Calculated properties

trigonal Cu3Mg2V2O10 (space group P-3m1) | DFT (r2SCAN) | max. atomic moment 0.59 Bohr magnetons | magnetisation μ0M 0.00 T | energy of the lowest non-ferromagnetic order relative to the ferromagnetic state -23 meV per magnetic atom
KFeN2 (space group C2/c) | DFT (r2SCAN) | max. atomic moment 1.18 Bohr magnetons | magnetisation μ0M 0.00 T | energy of the lowest non-ferromagnetic order relative to the ferromagnetic state -83 meV per magnetic atom
double perovskite LiLa2ReO6 | DFT (r2SCAN) | max. atomic moment 0.85 Bohr magnetons | magnetisation μ0M 0.00 T | energy of the lowest non-ferromagnetic order relative to the ferromagnetic state -3 meV per magnetic atom
tetragonal LiCo2F6 (space group P42nm) | r²SCAN+U | max. atomic moment 3.12 Bohr magnetons | magnetisation μ0M 0.00 T | energy of the lowest non-ferromagnetic order relative to the ferromagnetic state -36 meV per magnetic atom